First-principles data

Nb2CuAg3 in P-6m2 / BLYP / DOS near EF (about ±0.4 eV): 0.434 states/eV per atom
Ir9FeCr2 in P-3m1 / PBEsol+SOC / DOS near EF (about ±0.4 eV): 0.956 states/eV per atom / largest on-site spin moment: 2.558 μ_B / maximum on-site orbital magnetic moment (absolute value): 0.120 μ_B
PbNbP2O8 in C2/m / optB86b-vdW (remark: doubtful: a missing or small moment may come from starting with too little spin, or none) / DOS near EF (about ±0.4 eV): 0.466 states/eV per atom
La3SbBiAs in C2/c / v2-sregTM / DOS near EF (about ±0.4 eV): 0.171 states/eV per atom
GaCe3N in Pm-3m / HSE06 / DOS near EF (about ±0.4 eV): 0.385 states/eV per atom / spin polarisation near the Fermi level: 5.23 % / largest on-site spin moment: 0.945 μ_B
Rh3W in P6_3/mmc / optB88-vdW / DOS near EF (about ±0.4 eV): 0.716 states/eV per atom
SnGeSi4 in P3m1, +1.6% axial strain in the [0001] direction / PBEsol+SOC / DOS near EF (about ±0.4 eV): 0.115 states/eV per atom
CoFe2Cu2 in P2/m / HSE06 / DOS near EF (about ±0.4 eV): 0.336 states/eV per atom / spin polarisation near the Fermi level: -37.54 % / largest on-site spin moment: 3.281 μ_B
SnSO in P2_12_12, constrained to the PbSO lattice / r2SCAN+rVV10 / DOS near EF (about ±0.4 eV): 0.062 states/eV per atom
Ga2Cu4Pt5Ni in C2/m, at a pressure of 12 GPa / HSE06 / DOS near EF (about ±0.4 eV): 0.255 states/eV per atom
HfZrTi4 in Immm / HSE12s / DOS near EF (about ±0.4 eV): 0.731 states/eV per atom
Mo6B2Ge in P312 / HSE06 / DOS near EF (about ±0.4 eV): 0.366 states/eV per atom / G_Hill: 78.62 GPa / modulus of elasticity (Hill average): 208.3 GPa / Γ-point frequency of the computational cell's topmost phonon branch: 649.4 cm^-1 / ΔE_mix vs. P-31m Mo2Ge and P-31m Mo2B: 174.9 meV per atom / Poisson's ratio from the Hill-averaged bulk and shear moduli: 0.325